First-principles data

amorphous oxide of In and Ga in the atomic ratio 1:2, O atom (neighbours Ga at 1.83 Å (which has 4 O), Ga at 1.84 Å (4 O), In at 2.46 Å (6 O); 2.91 Å from the defect) at an O vacancy (charge +1; the missing O was bonded to 3 Ga; nearest metals Ga at 1.6 Å, Ga at 1.8 Å, Ga at 2.1 Å, In at 3.1 Å and Ga at 3.6 Å) by LAK on r²SCAN geometries (remark: a learned potential made the glass; it may ionize in a larger cell; this form is never the stable one in HSE06) -> atomic s spin population ρs in the PAW sphere 0.007 electrons, p-electron spin moment of the atom within its PAW sphere 0.057 electrons
amorphous In-Ga-Zn oxide (In:Ga:Zn = 1:1:2), O atom (neighbours Zn at 1.90 Å (which has 2 O), Ga at 1.97 Å (5 O), Zn at 2.07 Å (3 O), Zn at 2.16 Å (5 O); 2.45 Å from the defect) at an O vacancy with one H 3.4 Å away (charge 0; as H on metal; the missing O was bonded to 1 Ga and 3 Zn; the metals nearest to the vacant site are Zn at 1.8 Å, Ga at 1.8 Å, Zn at 2.9 Å, Zn at 3.4 Å and Zn at 3.4 Å) by r2SCAN meta-GGA (remark: a learned potential made the glass; this form is never the stable one in HSE06) -> atomic s spin population ρs in the PAW sphere 0.004 electrons, p-electron spin moment of the atom within its PAW sphere 0.047 electrons
amorphous InGaZnO4 of low density (4.75 g/cm³), O atom (neighbours Zn at 1.91 Å (which has 4 O), Ga at 1.92 Å (4 O), In at 2.11 Å (3 O); 2.08 Å from the defect) at an O vacancy with one H 4.1 Å away (charge 0; as H on metal; the missing O was bonded to 1 In and 2 Ga; the metals nearest to the vacant site are In at 1.7 Å, Ga at 2.3 Å, Zn at 2.3 Å, Zn at 3.8 Å and Ga at 3.8 Å) by HSE06 on r²SCAN geometries (remark: a learned potential made the glass; this form is never the stable one in HSE06) -> atomic s spin population ρs in the PAW sphere 0.010 electrons, p-electron spin moment of the atom within its PAW sphere 0.070 electrons
amorphous oxide of Ga and Zn in the atomic ratio 1:1, Ga atom (neighbours O at 1.82, 1.84 and 1.87 Å; nearest metal Ga at 2.54 Å; 1.95 Å from the defect) with the most spin in its sphere at an O vacancy holding one H (charge 0; as H on metal; the missing O was bonded to 3 Ga; nearest metals Ga at 1.6 Å, Ga at 2.0 Å, Ga at 2.1 Å, Zn at 3.2 Å and Zn at 3.3 Å) by HSE06 on r²SCAN geometries (remark: a learned potential made the glass; it may ionize in a larger cell; this form is never the stable one in HSE06) -> atomic s spin population ρs in the PAW sphere 0.088 electrons, p-electron spin moment of the atom within its PAW sphere 0.102 electrons, on-site d spin population (PAW sphere) 0.015 electrons
In-Ga-Zn oxide (amorphous, 2:1:3 metal atomic ratio), In atom (neighbours O at 2.06, 2.09, 2.11, 2.23 and 2.23 Å; nearest metal Ga at 3.00 Å; 3.19 Å from the defect) at an O vacancy with one H 3.5 Å away (charge 0; as H on metal; the missing O was bonded to 1 Ga and 3 Zn; the metals nearest to the vacant site are Zn at 1.6 Å, Zn at 2.0 Å, Zn at 2.0 Å, Zn at 2.2 Å and Zn at 3.2 Å) by r2SCAN meta-GGA (remark: a learned potential made the glass; this form is never the stable one in HSE06) -> atomic s spin population ρs in the PAW sphere 0.003 electrons, p-electron spin moment of the atom within its PAW sphere 0.003 electrons, on-site d spin population (PAW sphere) 0.004 electrons
In-Ga-Zn oxide (amorphous, 1:4:1 metal atomic ratio), O atom (neighbours Ga at 1.86 Å (which has 4 O), Ga at 1.90 Å (3 O), In at 2.25 Å (6 O); 2.49 Å from the defect) at an O vacancy with one H 3.0 Å away (charge 0; as a hydroxyl; the missing O was bonded to 1 In and 2 Ga; the metals nearest to the vacant site are Ga at 1.4 Å, In at 1.7 Å, Ga at 1.7 Å, Ga at 3.3 Å and Ga at 3.4 Å) by r2SCAN meta-GGA (remark: a learned potential made the glass; it may ionize in a larger cell) -> atomic s spin population ρs in the PAW sphere 0.005 electrons, p-electron spin moment of the atom within its PAW sphere 0.022 electrons
In-Ga-Zn oxide (amorphous, 5:1:6 metal atomic ratio), In atom (neighbours O at 2.09, 2.15, 2.21, 2.22, 2.24 and 2.63 Å; nearest metal Zn at 3.13 Å; 5.18 Å from the defect) at an O vacancy holding one H (charge 0; as H on metal; the missing O was bonded to 1 In, 1 Ga and 2 Zn; nearest metals Ga at 1.6 Å, In at 2.0 Å, Zn at 2.6 Å, Zn at 2.7 Å and Zn at 2.7 Å) by HSE06 on r²SCAN geometries (remark: a learned potential made the glass; it may ionize in a larger cell; this form is never the stable one in HSE06) -> atomic s spin population ρs in the PAW sphere 0.005 electrons, p-electron spin moment of the atom within its PAW sphere 0.002 electrons, on-site d spin population (PAW sphere) 0.001 electrons
amorphous In-Ga-Zn oxide (In:Ga:Zn = 1:1:4), In atom (neighbours O at 2.06, 2.11, 2.13, 2.25, 2.29 and 2.62 Å; nearest metal Ga at 2.92 Å; 5.06 Å from the defect) at an O vacancy holding one H (charge 0; as H on metal; the missing O was bonded to 2 Ga and 2 Zn; nearest metals Ga at 1.8 Å, Zn at 1.8 Å, Zn at 2.5 Å, Ga at 2.6 Å and Zn at 3.3 Å) by HSE06 on r²SCAN geometries (remark: a learned potential made the glass; it may ionize in a larger cell; this form is never the stable one in HSE06) -> atomic s spin population ρs in the PAW sphere 0.003 electrons, p-electron spin moment of the atom within its PAW sphere 0.001 electrons, on-site d spin population (PAW sphere) 0.000 electrons
amorphous oxide of Ga and Zn in the atomic ratio 1:2, Zn atom (neighbours O at 1.91, 1.95, 1.96 and 2.13 Å; nearest metal Zn at 2.82 Å; 4.65 Å from the defect) at an O vacancy (charge +1; the missing O was bonded to 1 Ga and 2 Zn; nearest metals Ga at 1.6 Å, Zn at 1.9 Å, Zn at 2.1 Å, Ga at 2.9 Å and Zn at 3.4 Å) by r2SCAN meta-GGA (remark: a learned potential made the glass; this form is never the stable one in HSE06) -> atomic s spin population ρs in the PAW sphere 0.002 electrons, p-electron spin moment of the atom within its PAW sphere 0.002 electrons, on-site d spin population (PAW sphere) 0.001 electrons
In-Ga-Zn oxide (amorphous, 1:3:6 metal atomic ratio), O atom (neighbours Ga at 1.89 Å (which has 5 O), Ga at 1.90 Å (3 O), In at 2.16 Å (6 O), Zn at 2.32 Å (5 O); 3.0 Å from the defect) at an O vacancy with one H 2.3 Å away (charge 0; as H on metal; the missing O was bonded to 1 Ga and 2 Zn; the metals nearest to the vacant site are Ga at 1.7 Å, Zn at 1.8 Å, Zn at 2.2 Å, Zn at 2.6 Å and Ga at 3.2 Å) by HSE06 on r²SCAN geometries (remark: a learned potential made the glass; this form is never the stable one in HSE06) -> atomic s spin population ρs in the PAW sphere 0.005 electrons, p-electron spin moment of the atom within its PAW sphere 0.032 electrons
amorphous oxide of Ga and Zn in the atomic ratio 2:1, O atom (neighbours Ga at 1.84 Å (which has 4 O), Ga at 1.85 Å (3 O), Zn at 2.04 Å (4 O); 4.84 Å from the defect) at an O vacancy holding one H (charge 0; as H on metal; the missing O was bonded to 2 Ga and 1 Zn; nearest metals Ga at 1.6 Å, Zn at 1.8 Å, Ga at 3.0 Å, Zn at 3.3 Å and Ga at 3.4 Å) by HSE06 on r²SCAN geometries (remark: a learned potential made the glass; this form is never the stable one in HSE06) -> atomic s spin population ρs in the PAW sphere 0.005 electrons, p-electron spin moment of the atom within its PAW sphere 0.072 electrons
amorphous oxide of Ga and Zn in the atomic ratio 5:1, Ga atom (neighbours O at 1.84, 1.84 and 1.86 Å; nearest metal Ga at 2.70 Å; 1.93 Å from the defect) with the most spin in its sphere at an O vacancy holding one H (charge 0; as H on metal; the missing O was bonded to 3 Ga and 1 Zn; nearest metals Ga at 1.6 Å, Ga at 1.9 Å, Ga at 2.0 Å, Zn at 2.6 Å and Ga at 3.5 Å) by LAK on r²SCAN geometries (remark: a learned potential made the glass; this form is never the stable one in HSE06) -> atomic s spin population ρs in the PAW sphere 0.109 electrons, p-electron spin moment of the atom within its PAW sphere 0.118 electrons, on-site d spin population (PAW sphere) 0.013 electrons